First-principles data

- aqueous-phase H₂O₂ oxidation of the Si(SiH₃)(OH)₂-SiH₃ cluster model of Si at its Si-Si bond, microsolvated by 4 additional H2O, etchant at 1 M, multistep oxidative route, not the lowest identified: PBE0-D3(BJ)/SMD//B3LYP-D4 (remark: this method missed its lab check) Gibbs energy barrier at 25 °C (largest rise from the reactants or any minimum reached first) 85.2 kJ/mol
- HF₂⁻-induced Ge–Ge cleavage of Ge(OH)F₂-GeH₃ in water (cluster model for Ge), 1 M etchant, 3 more waters treated explicitly, associative channel, distinct from the lowest-lying path found: ωB97M-V/C-PCM//B3LYP-D4 (remark: this method missed its lab check; rough, as a constrained structure stands in for a saddle; ωB97M-V's barriers for Ge and SiGe are far above those from measured etch rates) Gibbs energy barrier at 25 °C (largest rise from the reactants or any minimum reached first) 131.5 kJ/mol
- oxidation of the Si-H bond of Si(SiH₃)(OH)₂-H by H₂O₂ in F⁻-containing aqueous solution, Si(SiH₃)(OH)₂-H modelling Si, 3 extra explicit H2O, preassociated etchant at 1 mol/L, multistep oxidation: DLPNO-CCSD(T)/CBS//B3LYP-D4 plus ωB97M-V/SMD solvation (remark: this method missed its lab check) Gibbs energy barrier at 25 °C (largest rise from the reactants or any minimum reached first) 92.3 kJ/mol, log10 of the Eyring rate per bond in s⁻¹ (25 °C, 1 mol/L of preassociated etchant) -3.4
- Si etch reaction in which HF(aq) and H₃O⁺(aq) cleave the Si-Si bond of the model cluster SiH₂(OH)-SiH₃, associative alternative to the most favorable pathway found, 1 M etchant as a preformed complex, 3 added explicit waters: LC-ωPBE-D3(BJ)/SMD//B3LYP-D4 (remark: this method missed its lab check) Gibbs energy barrier at 25 °C (largest rise from the reactants or any minimum reached first) 119.0 kJ/mol
- wet-etch step in which aqueous F⁻ together with NH₄⁺ breaks the Ge-Si bond of GeH(SiH₃)(OH)-SiH₃ (cluster model for SiGe), microsolvated by 3 additional H2O, c(preassociated etchant) = 1 mol/L, direct path without an adduct: LC-ωPBE-D3(BJ)/SMD//B3LYP-D4 (remark: this method missed its lab check; rough, as its top isn't a saddle; ωB97M-V's barriers for Ge and SiGe are far above those from measured etch rates) Gibbs energy barrier at 25 °C (largest rise from the reactants or any minimum reached first) 151.1 kJ/mol, log10 of the Eyring rate per bond in s⁻¹ (25 °C, 1 mol/L of preassociated etchant) -13.7
- OH⁻ cleavage of the Ge-O bond in Ge(SiH₃)₃-OH, a cluster model of SiGe, in aqueous solution, 3 additional explicit water molecules, 1 M etchant, associative mechanism: PBE0-D3(BJ)/SMD//B3LYP-D4 (remark: this method missed its lab check) Gibbs energy barrier at 25 °C (largest rise from the reactants or any minimum reached first) 33.2 kJ/mol, log10 of the Eyring rate per bond in s⁻¹ (25 °C, 1 mol/L of etchant) 7.0
- hydrolysis of the Si-Si bond in Si(OH)₃-SiF₃ (a cluster model of silicon) in aqueous solution, 3 additional explicit water molecules, pure water, associative pathway, not the lowest one found: PBE0-D3(BJ)/SMD//B3LYP-D4 (remark: this method missed its lab check) Gibbs energy barrier at 25 °C (largest rise from the reactants or any minimum reached first) 59.7 kJ/mol
- aqueous cleavage of the Si-P bond in SiF₃-PH₂ (cluster model of phosphorus-doped silicon) by HF₂⁻, 3 additional explicit water molecules, 1 M etchant, associative mechanism: LC-ωPBE-D3(BJ)/SMD//B3LYP-D4 (remark: this method missed its lab check; rough, as its top isn't a saddle) Gibbs energy barrier at 25 °C (largest rise from the reactants or any minimum reached first) 34.6 kJ/mol, log10 of the Eyring rate per bond in s⁻¹ (25 °C, 1 mol/L of etchant) 6.7
- Ti–N hydrolysis step in wet etching of surface-oxidized titanium nitride by pure water (Ti(OH)₃-NHTi(OH)₃ cluster), pure-water hydrolysis, 3 explicit water molecules added: r2SCAN-D4/SMD//B3LYP-D4 (remark: this method missed its lab check; the metal has fewer neighbors than in many solids, so may react far more easily than its film; the metal may hold too few waters; ωB97M-V's barriers on metals are below measured ones; forms with a further bridge, which can be much lower, were left out) Gibbs energy barrier at 25 °C (largest rise from the reactants or any minimum reached first) 14.5 kJ/mol, log10 of the Eyring rate per bond in s⁻¹ (25 °C, in pure water) 10.3
- scission of the boron–oxygen bond of B(OH)F-OSi(OH)₃, a cluster model of borosilicate glass, by HF₂⁻ accompanied by NH₄⁺ in water, associative route in 1 M pre-associated etchant with 3 extra explicit solvent waters: ωB97M-V/C-PCM//B3LYP-D4 (remark: this method missed its lab check; rough, as its top isn't a saddle) Gibbs energy barrier at 25 °C (largest rise from the reactants or any minimum reached first, even off the path) 49.9 kJ/mol, log10 of the Eyring rate per bond in s⁻¹ (25 °C, 1 mol/L of preassociated etchant) 4.1
- aqueous-phase hydrolysis of the Mo-O linkage by H₃O⁺ in the MoO₂(OH)-OMoO₂OH cluster representing MoO₃, explicit solvation by 3 extra waters, 1 molar etchant, hydrolytic mechanism: ωB97M-V/SMD//B3LYP-D4 (remark: this method missed its lab check; the metal has fewer neighbors than in many solids, so may react far more easily than its film; the metal may hold too few waters; ωB97M-V's barriers on metals are below measured ones; forms with a further bridge, which can be much lower, were left out) Gibbs energy barrier at 25 °C (largest rise from the reactants or any minimum reached first) 48.1 kJ/mol, log10 of the Eyring rate per bond in s⁻¹ (25 °C, 1 mol/L of etchant) 4.4
- splitting of the Si–N linkage of Si(NH₂)(OH)₂-N(SiH₃)₂ (a molecular model of silicon nitride) by a pair of HF molecules in aqueous media, associative alternative to the most favorable pathway found, 1 M etchant as a preformed complex, 3 added explicit waters: PBE0-D3(BJ)/SMD//B3LYP-D4 (remark: this method missed its lab check; ωB97M-V's Si-N barriers are far below those from measured etch rates) Gibbs energy barrier at 25 °C (largest rise from the reactants or any minimum reached first) 31.0 kJ/mol
- aqueous cleavage of the Si-N bond of Si(OPO(OH)2)(OH)2-NHSiH3 (a cluster model of nitride in phosphoric acid) by HO2⁻ (keeping its O-O bond), 3 additional explicit water molecules, 1 M etchant, associative mechanism: r2SCAN-D4/SMD//B3LYP-D4 (remark: this method missed its lab check; ωB97M-V's Si-N barriers are far below those from measured etch rates) Gibbs energy barrier at 25 °C (largest rise from the reactants or any minimum reached first) 44.9 kJ/mol, log10 of the Eyring rate per bond in s⁻¹ (25 °C, 1 mol/L of etchant) 4.9
- aqueous-phase hydrolysis of the Ta-O linkage by H₃O⁺ in the TaO(OH)₂-OTaO(OH)₂ cluster representing Ta₂O₅, explicit solvation by 2 extra waters, 1 molar etchant, hydrolytic mechanism: ωB97M-V/C-PCM//B3LYP-D4 (remark: this method missed its lab check; rough, as its top isn't a saddle; the metal has fewer neighbors than in many solids, so may react far more easily than its film; the metal may hold too few waters; ωB97M-V's barriers on metals are below measured ones; forms with a further bridge, which can be much lower, were left out) Gibbs energy barrier at 25 °C (largest rise from the reactants or any minimum reached first) 85.0 kJ/mol, log10 of the Eyring rate per bond in s⁻¹ (25 °C, 1 mol/L of etchant) -2.1
- aqueous cleavage of the Si-O bond of SiH2(SiH3)-OH (a cluster model of silicon) by OH⁻, 3 additional explicit water molecules, 1 M etchant, associative mechanism: DLPNO-CCSD(T)/CBS//B3LYP-D4 plus ωB97M-V/SMD solvation (remark: this method missed its lab check) Gibbs energy barrier at 25 °C (largest rise from the reactants or any minimum reached first) 58.9 kJ/mol, log10 of the Eyring rate per bond in s⁻¹ (25 °C, 1 mol/L of etchant) 2.5
- attack of F⁻(aq) that cleaves the Ti–O linkage in Ti(OSiH₃)₂(OH)–OSiH₃ (a molecular model of titanium silicate), microsolvated by 3 extra waters, 1 mol/L etchant, metal binds the entering ligand first: r2SCAN-D4/SMD//B3LYP-D4 (remark: this method missed its lab check; the metal has fewer neighbors than in many solids, so may react far more easily than its film; the metal may hold too few waters; ωB97M-V's barriers on metals are below measured ones; forms with a further bridge, which can be much lower, were left out) Gibbs energy barrier at 25 °C (largest rise from the reactants or any minimum reached first) 33.9 kJ/mol, log10 of the Eyring rate per bond in s⁻¹ (25 °C, 1 mol/L of etchant) 6.9
- H₃O⁺-assisted cleavage of the Sn–O bond by HF in water for the Sn(OH)-OSnOH cluster model of SnO, reactants plus 3 explicit H2O, preformed etchant complex conc. 1 M, incoming group attaches to the metal first: LC-ωPBE-D3(BJ)/SMD//B3LYP-D4 (remark: this method missed its lab check; rough, as its top isn't a saddle; the metal has fewer neighbors than in many solids, so may react far more easily than its film; the metal may hold too few waters; ωB97M-V's barriers on metals are below measured ones; forms with a further bridge, which can be much lower, were left out) Gibbs energy barrier at 25 °C (largest rise from the reactants or any minimum reached first) 38.9 kJ/mol, log10 of the Eyring rate per bond in s⁻¹ (25 °C, 1 mol/L of preassociated etchant) 6.0
- Si–O bond cleavage in SiF₃-OSi(OH)₃ (a cluster model of SiO₂) by H₂O₂ in aqueous solution with the reagent's O–O bond left intact, 3 additional explicit water molecules, 1 M etchant, associative mechanism: ωB97M-V/SMD//B3LYP-D4 (remark: this method missed its lab check) Gibbs energy barrier at 25 °C (largest rise from the reactants or any minimum reached first) 56.1 kJ/mol, log10 of the Eyring rate per bond in s⁻¹ (25 °C, 1 mol/L of etchant) 3.0, log10 of the second-order Eyring rate constant per bond in L mol⁻¹ s⁻¹ (25 °C, dilute limit) 3.0
- cleavage of the Ge–O bond of GeF₃–OSi(OH)₃, a molecular model of germanium silicate, by HF together with H₃O⁺ in water, associative route in 1 M pre-associated etchant with 3 extra explicit solvent waters: PBE0-D3(BJ)/SMD//B3LYP-D4 (remark: this method missed its lab check) Gibbs energy barrier at 25 °C (largest rise from the reactants or any minimum reached first) 33.7 kJ/mol, log10 of the Eyring rate per bond in s⁻¹ (25 °C, 1 mol/L of preassociated etchant) 6.9
- wet-etch step in which aqueous F⁻ breaks the Ge-O bond of Ge(OH)₃-OSiH₃ (cluster model for SiGe oxide), 4 additional explicit water molecules, 1 M etchant, associative mechanism: PBE0-D3(BJ)/SMD//B3LYP-D4 (remark: this method missed its lab check) Gibbs energy barrier at 25 °C (largest rise from the reactants or any minimum reached first) 51.9 kJ/mol, log10 of the Eyring rate per bond in s⁻¹ (25 °C, 1 mol/L of etchant) 3.7
- H₂O₂/HF-mediated oxidation of the Ge-Ge bond of Ge(GeH₃)₂(OH)-GeH₃ (cluster model for Ge) in water, 3 extra explicit H2O, preassociated etchant at 1 mol/L, multistep oxidation: LC-ωPBE-D3(BJ)/SMD//B3LYP-D4 (remark: this method missed its lab check; ωB97M-V's barriers for Ge and SiGe are far above those from measured etch rates) Gibbs energy barrier at 25 °C (largest rise from the reactants or any minimum reached first) 157.0 kJ/mol, log10 of the Eyring rate per bond in s⁻¹ (25 °C, 1 mol/L of preassociated etchant) -14.7
- the aqueous cleavage of the Si-N bond of Si(NH2)3-N(SiH3)2 (a cluster model of silicon nitride) by HF with H3PO4, 3 further explicit waters, etchant at 1 mol/L, its parts already together, a second alternative to the lowest path found, associative path: ωB97M-V/SMD//B3LYP-D4 (remark: this method missed its lab check; rough, as a constrained structure stands in for a saddle; ωB97M-V's Si-N barriers are far below those from measured etch rates) Gibbs energy barrier at 25 °C (largest rise from the reactants or any minimum reached first) 119.7 kJ/mol
- acidic hydrolysis of the Si-Si bond of SiH₂F-SiH₃ (Si cluster model) by H₃O⁺(aq), 3 additional explicit waters, etchant concentration 1 mol/L, direct mechanism with no adduct formation, alternative to the lowest-energy path located: LC-ωPBE-D3(BJ)/SMD//B3LYP-D4 (remark: this method missed its lab check; probably too high, as the hydronium must stay beside the bond) Gibbs energy barrier at 25 °C (largest rise from the reactants or any minimum reached first) 166.4 kJ/mol
- aqueous oxidation of the Si-C bond of Si(OH)₂F-CH₃ (a cluster model of a low-k organosilicate) by peracetic acid, microsolvated by 3 additional H2O, etchant at 1 M, multistep oxidative route, not the lowest identified: ωB97M-V/C-PCM//B3LYP-D4 (remark: this method missed its lab check; probably too high, as this functional overestimates saddles with a long O-O bond) Gibbs energy barrier at 25 °C (largest rise from the reactants or any minimum reached first) 161.8 kJ/mol
- the aqueous cleavage of the Si-O bond of Si(OH)3-OH by water (helped by HF), 3 further explicit waters, etchant at 1 mol/L, associative path: ωB97M-V/SMD//B3LYP-D4 (remark: this method missed its lab check) Gibbs energy barrier at 25 °C (largest rise from the reactants or any minimum reached first) 83.1 kJ/mol, log10 of the Eyring rate per bond in s⁻¹ (25 °C, 1 mol/L of etchant) -1.8, log10 of the second-order Eyring rate constant per bond in L mol⁻¹ s⁻¹ (25 °C, dilute limit) -1.8
- Zr-N bond breaking by aqueous H₃PO₄ etchant on surface-oxidized Zr nitride (surface cluster model Zr(OH)₃-NH₂), with 3 more explicit water molecules and 1 mol dm⁻³ etchant, entering group attaches to the metal first, not the most favourable route found: LC-ωPBE-D3(BJ)/SMD//B3LYP-D4 (remark: this method missed its lab check; the metal has fewer neighbors than in many solids, so may react far more easily than its film; the metal may hold too few waters; ωB97M-V's barriers on metals are below measured ones) Gibbs energy barrier at 25 °C (largest rise from the reactants or any minimum reached first) 60.1 kJ/mol
- aqueous Si-O scission with H₃PO₄ as the etching species (SiF₃-OSiH₃ cluster for SiO₂), 4 additional explicit water molecules, 1 M etchant, associative mechanism: LC-ωPBE-D3(BJ)/SMD//B3LYP-D4 (remark: this method missed its lab check) Gibbs energy barrier at 25 °C (largest rise from the reactants or any minimum reached first) 39.4 kJ/mol, log10 of the Eyring rate per bond in s⁻¹ (25 °C, 1 mol/L of etchant) 5.9
- the aqueous cleavage of the Ge-H bond of Ge(GeH3)3-H (a cluster model of germanium) by acid hydrolysis with H3O⁺, 3 further explicit waters, etchant at 1 mol/L, direct path with no adduct: PBE0-D3(BJ)/SMD//B3LYP-D4 (remark: this method missed its lab check; ωB97M-V's barriers for Ge and SiGe are far above those from measured etch rates) Gibbs energy barrier at 25 °C (largest rise from the reactants or any minimum reached first) 142.3 kJ/mol, log10 of the Eyring rate per bond in s⁻¹ (25 °C, 1 mol/L of etchant) -12.1
- H₃PO₄-assisted hydrolysis of the Si–N bond in the silicon nitride cluster model Si(NH₂)₂F-NH₂ in aqueous solution, 3 additional explicit water molecules, 1 M etchant, associative mechanism: ωB97M-V/SMD//B3LYP-D4 (remark: this method missed its lab check; another of the molecules may react from a side branch more easily; ωB97M-V's Si-N barriers are far below those from measured etch rates) Gibbs energy barrier at 25 °C (largest rise from the reactants or any minimum reached first) 48.7 kJ/mol, log10 of the Eyring rate per bond in s⁻¹ (25 °C, 1 mol/L of etchant) 4.3
- aqueous-phase hydrolysis of the Si-O linkage by H₃O⁺ in the SiF₃-OSi(OH)₃ cluster representing SiO₂, 1 M etchant, 2 more waters treated explicitly, associative channel, distinct from the lowest-lying path found: ωB97M-V/C-PCM//B3LYP-D4 (remark: this method missed its lab check; probably too high, as the hydronium must stay beside the bond) Gibbs energy barrier at 25 °C (largest rise from the reactants or any minimum reached first) 83.3 kJ/mol
- aqueous-phase hydrolysis of the Cd-S linkage by H₃O⁺ in the Cd(OH)(H₂O)₂-SH cluster representing CdS, explicit solvation by 3 extra waters, 1 molar etchant, hydrolytic mechanism: r2SCAN-D4/SMD//B3LYP-D4 (remark: this method missed its lab check; the metal has fewer neighbors than in many solids, so may react far more easily than its film; the metal may hold too few waters; ωB97M-V's barriers on metals are below measured ones) Gibbs energy barrier at 25 °C (largest rise from the reactants or any minimum reached first) 52.3 kJ/mol, log10 of the Eyring rate per bond in s⁻¹ (25 °C, 1 mol/L of etchant) 3.6
- NH₃-assisted Al-N hydrolysis step in aqueous etching of AlN (modeled by the Al(OH)₂(H₂O)-NHAl(OH)₂(H₂O) cluster), explicit solvation by 3 extra waters, 1 molar etchant, hydrolytic mechanism: PBE0-D3(BJ)/SMD//B3LYP-D4 (remark: this method missed its lab check; the metal has fewer neighbors than in many solids, so may react far more easily than its film; the metal may hold too few waters; ωB97M-V's barriers on metals are below measured ones; forms with a further bridge, which can be much lower, were left out) Gibbs energy barrier at 25 °C (largest rise from the reactants or any minimum reached first) 50.1 kJ/mol, log10 of the Eyring rate per bond in s⁻¹ (25 °C, 1 mol/L of etchant) 4.0